First-principles data

| crystal | symmetry | case | theory | remark | ⁷³Ge isotropic HF parameter a [MHz] | ⁷³Ge anisotropic hf coupling A_aniso (A∥ = A_iso + 2A_aniso) [MHz] |
|---|---|---|---|---|---|---|
| diamond-cubic Ge | Fd-3m | Sb on Ge's site next to a vacancy of Ge, at the measured lattice, charge 0, spin 1/2, about Cs symmetry, nucleus: Ge with 4 Ge at 2.45 to 2.47 Å, 4.09 Å from the atom with the most spin | hybrid DFT (HSE06) | the isotropic part lacks core polarization | -15.6 | -2.10 |